{"formula": "the reaction Ti(N(CH3)2)Cl* → TiCl* + N(CH3)2* on Al-terminated Al3Ti(110)", "xc": "RPBE//rev-vdW-DF2", "remark": "the program warned about an electronic state", "transition-state energy relative to the adsorbed reactant [eV]": 1.03}
{"formula": "the reaction NbCp(CO)2* → Nb(CO)2* + (Cp)* on Si-terminated NbSi2(10-12)", "xc": "rev-vdW-DF2", "remark": "this method missed its lab check; a much lower path may exist; DFT didn't follow the whole path", "transition-state energy relative to the adsorbed reactant [eV]": 2.24}